DFT results

Q: What does rSCAN give for In4GaScSb6 [Pmm2] (remark: doubtful: it includes the strain energy of another functional's geometry)?
A: The heat of formation is -0.28 eV atom⁻¹.

Q: What does MS-PBEl give for Zn2AgCu3Si2S8 [C2] (remark: doubtful: it includes the strain energy of another functional's geometry)?
A: The heat of formation is -0.44 eV atom⁻¹.

Q: What does PBEsol+SOC give for Ti2NbO6 [P-31m]?
A: The DOS within ~0.2 eV of E_F is 0.676 states/eV per atom, the maximum spin magnetic moment on a single atom is 0.150 μB and the largest single-atom μ_orb (magnitude) is 0.016 μB.

Task: estimate the rev-vdW-DF2 result for HfTiSe2Te2 [C2/m].
Answer: volume 25.8 Å^3/atom

Q: What does WC give for Al3CuRu [I4mm] (sheared by +6.75% between the [110] and [001] axes)?
A: The calculated band gap is 0.00 eV.

Q: What does DFT-PBEsol give for InBiTa2O8 [I-4]?
A: The volume is 12.3 Å^3/atom.

Task: estimate the DFT-PBEsol result for NbCrBa2O6 [Fm-3m] (-0.8% uniaxial strain parallel to [111]) (remark: not the ground state; doubtful).
Answer: harmonic mean of the directional hole effective masses 2.760 m_e

Task: estimate the SevenNet-0 (machine-learned potential) result for Cu4Pt2Ni [R3m].
Answer: lowest zone-center optical phonon frequency (negative if imaginary) 19.69 1/cm

Task: estimate the DFT-PBEsol result for SnCdNaKS4 [C2].
Answer: harmonic mean of the directional hole effective masses 2.696 m_e

Task: estimate the HSE06+D3 result for C8H20AuF6N4P [C2/m] (under 4 GPa pressure) (remark: doubtful: the k-points may have missed a band edge, or a crossing of bands).
Answer: calculated direct band gap 4.830 eV

Task: estimate the PET-OMAD-S (machine-learned potential) result for Sn2La2O7 [Fd-3m] (-1% uniaxial strain parallel to [001]).
Answer: total energy per atom referenced to zero strain 0.974 meV per atom and σ_uniaxial (tensile > 0) -2.224 GPa

Task: estimate the SevenNet-l3i5 (machine-learned potential) result for PbMnSb2O8 [Cmmm].
Answer: B_0 137 GPa

Q: What does DFT-r2SCAN give for In2AsP [P4/mmm] (sheared by +0.75% between the [001] and [110] axes) (remark: doubtful)?
A: The mean Fermi velocity ⟨v_F⟩ is 6.342 10⁵ m/s.

Task: estimate the AM05 result for W2ZrHfC4 [P2/m].
Answer: DOS within ~0.2 eV of E_F 0.280 states/eV per atom

Task: estimate the rev-vdW-DF2 result for C6H6AlIO2 [P-1] (remark: doubtful).
Answer: harmonic mean of the directional hole effective masses 2.610 m_e

Q: What does r2SCAN+rVV10 give for CrZn2S4 [Aem2]?
A: The DOS within ~0.4 eV of E_F is 0.268 states/eV per atom, the near-E_F spin polarization is 95.75 % and the maximum spin magnetic moment on a single atom is 2.389 μB.

Q: What does DFT-r2SCAN give for CoNb6 [I4/mmm] (+0.75% uniaxial strain along [001])?
A: The average transverse strain is -0.229 %.

Task: estimate the LAK result for Al2W3Ti3C4 [P3m1] (+1.6% uniaxial strain parallel to [0001]).
Answer: DOS within ~0.4 eV of E_F 0.374 states/eV per atom

Task: estimate the DFT-r2SCAN result for Al5Mn2Mo [I4/mmm].
Answer: DOS within ~0.2 eV of E_F 0.433 states/eV per atom, near-E_F spin polarization 19.20 % and maximum spin magnetic moment on a single atom 2.802 μB

Q: What does DFT-r2SCAN give for TlSiP [R3m]?
A: The volume is 24.7 Å^3/atom.

Q: What does r2SCAN+rVV10+SOC give for C9Fe3O9Te2 [P-1] (remark: doubtful)?
A: The conduction-band effective mass is 5.11 m_e.

Q: What does DFT-r2SCAN give for Pd12VTi2 [I4/m]?
A: The mass density is 10.58 g/cm³, the mean nearest-neighbor separation is 2.741 Å, the length of lattice vector a is 6.207 Å, the c lattice constant is 11.60 Å and the average distance from the Ti site to its 12 nearest neighbors is 2.757 Å.

Q: What does RPA@r2SCAN give for LaO2 [P42/mnm] (remark: doubtful: a missing or small moment may come from starting with too little spin, or none)?
A: The heat of formation is -2.56 eV atom⁻¹.

Task: estimate the GAM result for In7NP6 [R3m] (remark: doubtful: it includes the strain energy of another functional's geometry).
Answer: heat of formation 0.05 eV atom⁻¹